DFT results

Within rev-vdW-DF2, solid Ti2(C7H17N2O)4O2 (C7H17N2O has SMILES CN(C)CC([O-])CN(C)C) (molecular crystal, space group C2/c, 2 formula units per primitive cell, an ordered model of a disordered crystal) is found to have a mean Ti-O bond length of 1.879 Å, a mean Ti-N bond length of 2.450 Å, a mean bridged Ti-Ti distance of 2.790 Å, a shortest intermolecular hydrogen–hydrogen contact distance of 2.17 Å, a shortest non-bonded C...H distance between molecules of 2.81 Å and a shortest non-bonded N...C distance between molecules of 3.29 Å.
An O atom (bonded to 3 In and 1 Zn; 2.91 Å from the defect) at interstitial H (charge -1; as a hydroxyl; nearest metals Ga at 2.3 Å, Zn at 2.6 Å, In at 2.7 Å, Ga at 2.8 Å and In at 2.8 Å) in amorphous In-Ga-Zn-O (In:Ga:Zn = 3:1:2) was studied in LAK on r2SCAN geometries (remark: such values missed their lab check; a learned potential made the glass; it may ionize in a larger cell; metals trap two of the electrons, and in HSE06 such forms are almost never as stable as charge +1), where its ¹⁷O C_Q equals -2.92 MHz.
an isolated Pt adatom on Cu(100) under 3% biaxial tensile strain was studied in RPBE (remark: the same calculation in r2SCAN+rVV10 missed its lab check on metal adatoms), where its adsorption energy relative to the free atom (negative = bound) equals -4.464 eV.
The Hf–Li complex (Hf_{In}–Li_{Zn}) in InGaZnO4 (P2/m) (Ga and Zn ordered in rows, charge +1, spin 1/2, on the In site with 6 O at a mean 2.19 Å, about C1 symmetry, nucleus: O with 2 Ga at 1.97 Å and 1 Li at 2.14 Å, with the most spin) was studied in r2SCAN on HSE06 geometries (remark: in a test radical the isotropic part was over 25% off the all-electron value), where its Fermi contact hyperfine coupling a_iso of ¹⁷O equals -80.0 MHz and its A_dip(¹⁷O) (A∥ = A_iso + 2A_dip) equals -97.1 MHz.
Within harmonic transition-state theory on rev-vdW-DF2, the reaction WH2Cp2* + H* → WHCp2* + H2* on W(110) (remark: this method missed its lab check on barriers; an adsorbate's ring lies on the surface, and has nearly left its metal; the barrier may be far too high, as the path may not begin at the reactant's lowest pose) is found to have a common logarithm of the rate constant of the forward reaction in s⁻¹ per site, at 200 °C and unit coverages of -5.8, a common logarithm of the rate constant of the forward reaction in s⁻¹ per site, at 300 °C and unit coverages of -2.3, a common logarithm of the rate constant of the forward reaction in s⁻¹ per site, at 400 °C and unit coverages of 0.1 and a common logarithm of the rate constant of the back reaction in s⁻¹ per site, at 300 °C and unit coverages of 4.0.
Within r2SCAN ΔSCF, an In atom (neighbours O at 2.15, 2.17, 2.23, 2.24 and 2.26 Å; H at 1.74 Å; nearest metal Zn at 3.00 Å; 1.74 Å from the defect) at an O vacancy holding one H (charge -1; as H on metal; the missing O was bonded to 1 In, 1 Ga and 1 Zn; nearest metals Zn at 1.7 Å, Ga at 1.7 Å, In at 2.3 Å, In at 2.8 Å and Zn at 3.2 Å) in amorphous In-Ga-Zn-O (In:Ga:Zn = 2:1:3) (remark: not checked against measurements; a learned potential made the glass; it may ionize in a larger cell; metals trap two of the electrons, and in HSE06 such forms are almost never as stable as charge +1; without the cell's charged background, about 0.2 eV higher per unit of positive charge) is found to have an In 3d binding energy relative to the average for indium in the defect-free film of -0.91 eV.
gaseous Ir(CH3CH(CH3)O)Cl2 was studied in r2SCAN-D4//ωB97X-D3(BJ) (remark: strong spin-orbit coupling is left out), where its singlet–triplet gap (E_T − E_S) equals 7.8 kJ mol⁻¹.
a shorted capacitor of polar (Pca21) Hf0.5Zr0.5O2 (001) between Ta-ended TaN(111) electrodes (8 cation planes thick, ordered alloy, rock-salt TaN strained to fit the film, abrupt single-domain model, polarization counted from cubic fluorite, with 1/2 H added for each outermost cation at its top interface, polarized away from the top interface) was studied in spin-polarized r2SCAN+rVV10 on geometries relaxed without spin (remark: not checked against measurements; an electrode reconstructed in the reference capacitor; includes any change in the interface's reconstruction), where its energy change from the stoichiometric interface, relative to H2 at 0 K, uncorrected equals -0.66 eV per H added.